First-principles data

GGA-PBE gives AuNaH2O2 (space group Pm) (pressurized to 12 GPa) (remark: doubtful: the cell isn't fully relaxed) a volume of 9.6 Å³ per atom.